First-principles data

We ran r²SCAN on cubic Nb (Im-3m) (in shear on (123) along [-1-11], other stresses relaxed) (remark: the structure may change to another form before the highest stress) and found that its interatomic distance of the Nb-Nb neighbours stretched most by the load at 17.5% strain in shear is 3.545 Å, its interatomic distance of the Nb-Nb neighbours stretched most by the load at 21% strain in shear is 3.613 Å, its interatomic distance of the Nb-Nb neighbours stretched most by the load at 22.8% strain in shear is 3.648 Å and its interatomic distance of the Nb-Nb neighbours stretched most by the load at 24.5% strain in shear is 3.684 Å.